Compound & Symmetry & System & Theory & Remark & Result \\
\hline
Sb2AsClBr2 & Pmn21 & sheet, 2 layers & HSE06@PBE & doubtful: the cells may differ in a second way, such as a distortion that only some of them made, so their differences needn't come from the stated change & electron affinity (EA) 4.2 eV \\
monoclinic ZrSnS4 & #10 & - & PET-MAD-S 1.6+D3(BJ) (machine-learned potential) & - & atomic volume 23 A^3/atom \\
rhombohedral Cu3Ni & #166 & (11-20) slab, 3.7-Å-thick slab & MACE-MPA-0 (machine-learned potential) & - & surface energy σ 1.7 J m⁻² \\
Ba3HfTi2O9 & Cmm2 & neutral O vacancy (next to 1 Hf and 1 Ti), 30-atom cell & DFT (r2SCAN) & - & total spin magnetic moment of the cell 0.001 μ_B; largest atomic spin magnetic moment 0.264 μ_B \\
TlF-I & - & two-dimensional (2D) nanosheet, 2L & DFT (PBE) & - & valence band maximum below the vacuum level 5.4 eV \\
Cd2Zn2S3Te & Pm & - & PET-MAD-S 1.6 (machine-learned potential) & - & atomic volume 25 A^3/atom \\
TaS2 & R-3m & - & DFT-LDA & - & near-Fermi-level density of states (DOS, window half-width ≈ 0.2 eV) 0.486 states/eV per atom; average electron speed at the Fermi level 5.327 10⁵ m/s \\
tetragonal MoBaS4 & #88 & (001) slab, 4.1-Å-thick slab & HSE06@PBE & - & calculated bandgap 2.8 eV \\
triclinic Sn2ZrHfO8 & #2 & - & DFT (PBEsol) & - & theoretical density 7.095 g/cm³; mean NN distance 2.065 Å; lattice parameter a 4.800 Å; unit-cell parameter b 5.769 Å; lattice constant c 5.792 Å; average nearest-neighbor distance around Zr (CN = 6) 2.093 Å \\
monoclinic NbScSe4 & #10 & two-dimensional (2D) nanosheet, 2L & DFT (r2SCAN) & - & work function Φ 5.8 eV \\
L12 FePt3 & #221 & (111) slab, 8.9-Å-thick slab & DFT (PBEsol) & not the ground state; doubtful & net magnetic moment μ 1.0 μB/atom \\
tetragonal AlLaCaO4 & #107 & - & HSE06@PBE & - & calculated widest band gap in the vicinity of the Fermi level 4.945 eV; calculated E_LUMO − E_HOMO 4.945 eV \\